defect chalcopyrite zinc indium telluride, under 6 GPa by DFT (PBEsol) → frequency of the lowest Γ-point optical mode (negative values denote imaginary frequencies) 40.86 cm^-1
In2SSe2 (No. 164) by PET-OMat-S+D3(BJ) (machine-learned potential) → frequency of the lowest Γ-point optical mode (negative values denote imaginary frequencies) -103.0 cm^-1
Y2GaAlO6 (P-6m2) by DFT (PBEsol) → frequency of the lowest Γ-point optical mode (negative values denote imaginary frequencies) 106.3 cm^-1
CaSrHf2O6 (calcium strontium hafnium oxide) (No. 123) by SevenNet-0 (machine-learned potential) → frequency of the lowest Γ-point optical mode (negative values denote imaginary frequencies) -129.4 cm^-1
SnSi4C5 (No. 156) by DFT (PBEsol) → frequency of the lowest Γ-point optical mode (negative values denote imaginary frequencies) 102.3 cm^-1, direction-averaged optical dielectric constant 7.666
Fe2CoPt intermetallic (No. 71) by PET-OMat-S (machine-learned potential) → frequency of the lowest Γ-point optical mode (negative values denote imaginary frequencies) 54.08 cm^-1
SiGe (P-3m1), +1.5% biaxial strain in the (0001) plane by DFT (PBE) → frequency of the lowest Γ-point optical mode (negative values denote imaginary frequencies) 48.51 cm^-1
In3GaN3As (No. 156), applied [0001]–[11-20] shear of +4.5% by GFN1-xTB (tight binding) → frequency of the lowest Γ-point optical mode (negative values denote imaginary frequencies) 24.47 cm^-1
HfSiN2O (No. 9) by DFT-LDA → frequency of the lowest Γ-point optical mode (negative values denote imaginary frequencies) 108.3 cm^-1
SrFe2TiO6 (P4/mmm) by rigid-ion Morse (force field) → frequency of the lowest Γ-point optical mode (negative values denote imaginary frequencies) -258.1 cm^-1
cubic double perovskite barium yttrium niobate, -3% uniaxial deformation along [111] by MACE-MPA-0 (machine-learned potential) → frequency of the lowest Γ-point optical mode (negative values denote imaginary frequencies) -103.4 cm^-1
Nb2Mo2CP3 (P3m1) by PET-MAD-S 1.6 (machine-learned potential) → frequency of the lowest Γ-point optical mode (negative values denote imaginary frequencies) 110.0 cm^-1
CdZnSe2 (cadmium zinc selenide) (No. 156), +1% (0001) biaxial strain, out-of-plane dimension fixed by WC → frequency of the lowest Γ-point optical mode (negative values denote imaginary frequencies) 41.14 cm^-1
ScInN2 (scandium indium nitride) (No. 156) by DFT (PBE) → frequency of the lowest Γ-point optical mode (negative values denote imaginary frequencies) 120.1 cm^-1, direction-averaged optical dielectric constant 6.951, static refractive index n(0) averaged over directions 2.636
NaScTe2 (sodium scandium telluride) (No. 140) by DFT (PBEsol) → frequency of the lowest Γ-point optical mode (negative values denote imaginary frequencies) 37.68 cm^-1
tungsten(IV) sulfide, two-dimensional structure, +1.5% uniaxial strain along the shortest lattice vector by Stillinger-Weber (force field) → frequency of the lowest Γ-point optical mode (negative values denote imaginary frequencies) 276.0 cm^-1
MoNi intermetallic (No. 187) by EAM (force field) → frequency of the lowest Γ-point optical mode (negative values denote imaginary frequencies) 90.71 cm^-1
PbCl2-type ThS2 (Pnma) by r2SCAN meta-GGA → frequency of the lowest Γ-point optical mode (negative values denote imaginary frequencies) 44.31 cm^-1
MoSnSi (molybdenum tin silicide) (No. 153), -3% (0001) biaxial strain, out-of-plane dimension fixed by r2SCAN+D3(BJ) → frequency of the lowest Γ-point optical mode (negative values denote imaginary frequencies) 121.2 cm^-1
FeInGaO4 (R3m) by SevenNet-l3i5 (machine-learned potential) (remark: not the ground state) → frequency of the lowest Γ-point optical mode (negative values denote imaginary frequencies) 80.76 cm^-1
NiCoAl2 intermetallic (No. 123) by SevenNet-0 (machine-learned potential) → frequency of the lowest Γ-point optical mode (negative values denote imaginary frequencies) 145.9 cm^-1
SrCd2P2 (strontium cadmium phosphide) (No. 164) by DFT (PBE) → frequency of the lowest Γ-point optical mode (negative values denote imaginary frequencies) 71.55 cm^-1
InLiO (indium lithium oxide) (No. 123) by DFT (PBEsol) → frequency of the lowest Γ-point optical mode (negative values denote imaginary frequencies) 81.81 cm^-1
orthorhombic silicon(IV) selenide, +1.5% (001) biaxial strain, out-of-plane dimension fixed by PBEsol+D3 (remark: doubtful: it relaxed to a cell whose proportions differ from the given one's by over 8%) → frequency of the lowest Γ-point optical mode (negative values denote imaginary frequencies) 56.72 cm^-1
Mg2ZnO3 (P-3m1), -3.6% uniaxial strain along [0001], other dimensions held by RPBE+D4 → frequency of the lowest Γ-point optical mode (negative values denote imaginary frequencies) 153.9 cm^-1, direction-averaged optical dielectric constant 3.692, static refractive index n(0) averaged over directions 1.921, Δn (ne − no) -0.036
WMoO6 (P4mm) by PET-MAD-S 1.6 (machine-learned potential) → frequency of the lowest Γ-point optical mode (negative values denote imaginary frequencies) -177.6 cm^-1
4H-Ge (P63/mmc), -4.5% biaxial strain in the (0001) plane, other dimensions held by PET-OMAD-S (machine-learned potential) → frequency of the lowest Γ-point optical mode (negative values denote imaginary frequencies) 41.55 cm^-1
LaAlInN3 (lanthanum aluminum indium nitride) (No. 156) by PET-MAD-S 1.6 (machine-learned potential) → frequency of the lowest Γ-point optical mode (negative values denote imaginary frequencies) 79.87 cm^-1
Rh2O3 (R-3c) by DFT (PBEsol) → frequency of the lowest Γ-point optical mode (negative values denote imaginary frequencies) 195.1 cm^-1
Cs2LiAlI6 (cesium lithium aluminum iodide) (No. 123) by MACE-MPA-0 (machine-learned potential) → frequency of the lowest Γ-point optical mode (negative values denote imaginary frequencies) -169.4 cm^-1
TaSn intermetallic (No. 194) by MACE-MPA-0 (machine-learned potential) → frequency of the lowest Γ-point optical mode (negative values denote imaginary frequencies) -66.18 cm^-1
hcp copper (No. 194) by r2SCAN meta-GGA → frequency of the lowest Γ-point optical mode (negative values denote imaginary frequencies) 109.3 cm^-1